Computed values

Q: What does transition-state theory on rev-vdW-DF2//r2SCAN+rVV10 give for the reaction HfCp(NMe2)3 → Hf(C5H5)(NMe2)2* + NMe2* (HfCp(NMe2)3 = (cyclopentadienyl)tris(dimethylamido)hafnium) at a full inhibitor layer of ethanol (bound by EtOH → C2H5O* + ½ H2; 5.7 per nm²), less one molecule per cell, on bare Ru(0001) (1.57 nm² cell, gas at 10 Pa) (remark: not checked against measurements; a product has no bond to the surface, and might desorb; an unconfirmed saddle; the inhibitors move aside, over an unknown barrier; with estimated vibrations)?
A: The log10 of the net rate per site in s⁻¹, ignoring competing reactions (150 °C) is -18.5, the log10 of the net rate per site in s⁻¹, ignoring competing reactions (250 °C) is -16.3 and the log10 of the net rate per site in s⁻¹, ignoring competing reactions (350 °C) is -14.8.